Ga3AlP3N [Pmm2] / GFN1-xTB (tight binding) (remark: without LO-TO splitting) / top zone-centre optical mode: 397 cm⁻¹
Ti2GeC [R3m] / DFT-HSE06 / softest optical mode frequency at q = 0 (negative if unstable): 121.8 cm⁻¹
Ba2CaNbO6 [C2/m], -4.5% uniaxial strain along [100], other dimensions held / DFT-PBEsol / density of states within about 0.2 eV of the Fermi energy: 0.956 states/eV per atom / total energy per atom referenced to zero strain: 19.33 meV/atom / uniaxial stress (tension positive): -9.682 GPa
Ga₃AsBi₂ [P3m1] / PET-OMat-S (machine-learned potential) / average volume per atom: 30.4 Å^3/atom
Li₂Mg₂SbAs [P4mm] / DD-r2SCANH / calculated smallest valence-to-conduction band gap at the same k-point: 1.683 eV
SrCaCdAsSb [Cmc2₁] / M11 / calculated smallest valence-to-conduction band gap at the same k-point: 5.385 eV
TaNi₆Sn [P4/mmm] / PET-OMat-S (machine-learned potential) / formation energy from the elements: -0.27 eV/atom
alpha-bismuth sesquioxide [P2₁/c], +1.6% (001) biaxial strain / DFT-r2SCAN / calculated smallest valence-to-conduction band gap at the same k-point: 3.007 eV; vs experiment: unstrained Bi2O3 (β, tetragonal, P-421c): band gap = 2.58 eV
LiAgGa₂S₄ [I-42m], +2.4% (001) biaxial strain / DFT-HSE06 / calculated smallest valence-to-conduction band gap at the same k-point: 2.387 eV / total energy per atom referenced to zero strain: 6.459 meV/atom / average in-plane normal stress (+ tensile, − compressive): 2.031 GPa
In₃Sn [Pm-3m] / DFT-r2SCAN / average volume per atom: 26.5 Å^3/atom
Rb₂PbSe₂O₈ [R-3m] / DFT (LDA) / average volume per atom: 15.4 Å^3/atom
Li2BaCaSb2 [P-3m1] / AFQMC / cohesive energy: 3.210 eV/atom
KLaBaF₆ [P3] / PET-MAD-S 1.6 (machine-learned potential) (remark: doubtful) / bulk modulus B: 65 GPa
In₂ZnSiN₄ [Pm] / DFT-PBEsol / formation energy from the elements: -0.27 eV/atom
CdZn₃Se₂Te₂ [Cm] / revPBE0 / calculated bandgap: 2.23 eV
zinc-blende GaSb [F-43m] / HISS / calculated bandgap: 1.07 eV; vs experiment: band gap = 0.75 eV (zincblende, 300 K, direct)